First-principles data

We ran r²SCAN+rVV10 on the reaction Hf(NMe2)4 → Hf(NMe2)3* + NMe2* (Hf(NMe2)4 = tetrakis(dimethylamido)hafnium) at a full inhibitor layer of 2,2,6,6-tetramethyl-3,5-heptanedione (enol) (bound by Hthd → C11H19O2* + ½ H2; 1.3 per nm²) on W(110) (clean surface) (1.48 nm² cell) and found that its net Bader charge of the reacting W atom at the TS is 0.37 e, its net Bader charge of the reacting Hf atom at the TS is 2.33 e and its net Bader charge of the reacting N atom at the TS is -1.21 e.